Calculated properties

[rev-vdW-DF2] CHC(ads) on O-precovered Rh(111) with an O areal density of 7.9 × 10^14 cm⁻², 1.01 nm² cell (remark: the layer rearranges into a higher form than its reference, and a lower one may exist; the search may have missed a lower arrangement of the layer): d_min(C–Rh), adsorbate C to surface Rh = 1.91 Å, d(C–C) in the adsorbate = 1.34 Å, C–H bond length in the adsorbate = 1.09 Å
[rev-vdW-DF2] CH3CH2CH2CH/RhAl(110) with mixed Al/Rh termination: d_min(C–Rh), adsorbate C to surface Rh = 2.16 Å, d_min(C–Al), adsorbate C to surface Al = 2.19 Å, d_min(H–Al), adsorbate H to surface Al = 1.93 Å, max. C-C bond length (adsorbate) = 1.54 Å